## SiO2 (space group P6322, no. 182), neutral oxygen vacancy defect (site 1 of 2), 36-atom supercell
HSE06@PBE results
calculated maximum bandgap in the neighbourhood of the Fermi energy: 6.701 eV
calculated HOMO-LUMO gap: 6.701 eV
measured: undoped SiO2 (hexagonal, P3121): band gap = 8.9 eV (direct)

## 6H-SiC (space group P63mc, no. 186), neutral silicon-on-carbon antisite (site 2 of 3), 48-atom host supercell, C-rich regime
PET-OMAD-S (machine-learned potential) results
ΔEf: 4.86 eV

## SnSiGe (space group Cm, no. 8), (010) face, H-terminated 6.3 Å slab
PBE0 results
calculated minimum vertical band gap: 2.861 eV

## rhombohedral LaGaO3 (space group R-3c, no. 167), (11-20) face, 8.3-Å-thick slab
revPBE+D3(BJ) results
remark: doubtful: it includes the strain energy of another functional's geometry
E_surf: 1.60 J/m^2

## C15 SrPd2, palladium-site cobalt, 1 of 16 replaced
WC results
electronic DOS in a window of about ±0.4 eV centered on the Fermi energy: 0.569 states/eV per atom

## hexagonal GaN, neutral interstitial copper atom, 36-atom host supercell, Ga-rich regime
PET-OMat-S+D3(BJ) (machine-learned potential) results
ΔEf: 4.69 eV

## MgScGaO4 (space group R3m, no. 160), magnesium-site gold, 1 of 4 replaced
r2SCAN results
total magnetic moment per cell: 0.999 μ_B
maximum site-projected spin moment: 0.479 μ_B

## diamond-cubic Ge, substitutional silicon, 1 of 32 replaced
optB86b-vdW results
remark: doubtful: it includes the strain energy of another functional's geometry
ΔE_sub: 0.10 eV

## Ti2ZrCN2 (space group I4/mmm, no. 139)
PBEsol results
V/N: 10.5 A^3/atom

## CoAgAl2 (space group P4mm, no. 99)
PBEsol results
electronic DOS in a window of about ±0.2 eV centered on the Fermi energy: 0.447 states/eV per atom
⟨vF⟩: 4.461 10⁵ m/s
spin polarization around the Fermi energy: -13.69 %
maximum site-projected spin moment: 0.769 μ_B

## WPN (space group P3m1, no. 156)
PET-OMat-S (machine-learned potential) results
bulk modulus B: 247 GPa

## alpha-quartz GeO2, neutral oxygen vacancy defect, 27-atom supercell
PBEsol results
average outward displacement of the defect's nearest neighbors: -0.262 Å
maximum displacement of a host atom from its unrelaxed position: 0.341 Å

## BiSbTe3, neutral bismuth-on-antimony antisite in a sheet, 20-atom supercell
SCAN results
electron affinity: 4.46 eV

## ordered In0.75Ga0.25N (space group C2/m, no. 12)
PET-OMat-S (machine-learned potential) results
V/N: 12.3 A^3/atom

## Hf2SnS2Se4 (space group Cm)
r2SCAN+D3(BJ) results
remark: doubtful
CBM effective mass: 0.62 m₀

## HfGeSi4N8 (space group I-4, no. 82), neutral native germanium interstitial, 28-atom simulation cell, with respect to the elemental phases
PBE results
remark: doubtful: it includes the strain energy of another functional's geometry
ΔEf: 5.78 eV

## WS2 (space group P63/mmc, no. 194)
HSE06 results
calculated maximum bandgap in the neighbourhood of the Fermi energy: 1.501 eV
calculated HOMO-LUMO gap: 1.501 eV
measured: band gap = 1.3 eV (2H, bulk)

## In5P4As (space group I-4m2), (100) surface, 8.5 Å film
revPBE+D3(BJ) results
IP: 5.07 eV

## Ce2YO3 (space group P-3m1), Hf substituting for Y, 1 in 4
r2SCAN results
remark: doubtful
electronic DOS in a window of about ±0.4 eV centered on the Fermi energy: 1.133 states/eV per atom

## ordered Ta0.5Nb0.5N (space group P-6m2, no. 187), (11-20) face, 7.4-Å-thick slab
PBEsol results
E_surf: 2.90 J/m^2

## A15 Zr3Sn (space group Pm-3n, no. 223), tin-site germanium, 12.5% Ge doping
r2SCAN results
cell parameter a: 5.616 Å
mean distance between the dopant and its 12 nearest neighbours: 3.076 Å
ΔV_atom/V_atom: -1.105 %

## Nb2TiVO8 (space group Cm, no. 8)
LDA results
total magnetic moment per atom: 0.19 μB/atom

## ordered Mg0.5Zn0.25Hg0.25Se0.25Te0.75 (space group Aem2, no. 39)
HSE06+D3(BJ) results
calculated band gap: 1.63 eV

## PdSbSe (space group P213, no. 198), (001) face, 9.5-Å-thick slab
PBE results
E_vac − EF: 4.67 eV

## rock-salt SrS (space group Fm-3m, no. 225), sulfur-site nitrogen, 1 of 16 replaced
PBE results
total magnetic moment per cell: 1 μ_B

## cubic LuH2, (110) face, 14.2-Å-thick slab
revPBE+D3(BJ) results
electronic DOS in a window of about ±0.2 eV centered on the Fermi energy: 0.213 states/eV per atom

## Bi3SbTe6 (space group Pm, no. 6), 2D sheet, 1-layer-thick film
HSE06@PBE results
calculated minimum vertical band gap: 1.567 eV

## Ga2AlAs3 (space group Cm, no. 8), neutral arsenic vacancy defect (next to 1 Al and 3 Ga), 30-atom simulation cell, with respect to the elemental phases
PBEsol results
remark: doubtful: it includes the strain energy of another functional's geometry
ΔEf: 3.60 eV

## ordered Hf0.5Ti0.5O2 (space group P21, no. 4), (001) face, 15.1-Å-thick slab
MACE-MPA-0 (machine-learned potential) results
E_surf: 2.27 J/m^2

## ordered In0.5Ga0.5As0.5Sb0.5 (space group P3m1, no. 156), (11-20) face, 4.3-Å-thick slab
PBEsol results
calculated band gap: 1.49 eV

## BaSnO2 (space group P21/c, no. 14), (010) face, 5.5-Å-thick slab
SevenNet-l3i5 (machine-learned potential) results
E_surf: 0.11 J/m^2

## alpha-Bi, (0001) face, 3.9-Å-thick slab
PBEsol results
calculated band gap: 0.47 eV
measured: bulk Bi (R-3m): smallest direct gap = 0.01 eV (0 K, L-point gap of a semimetal, indirect band overlap)